DFT results

* Ca2PtGe2 [C2/m, monoclinic], neutral antisite platinum on the germanium sublattice (9-fold site), calculated in a cell of 30 atoms: optB88-vdW N(E) within ~0.4 eV of EF 0.441 states/eV per atom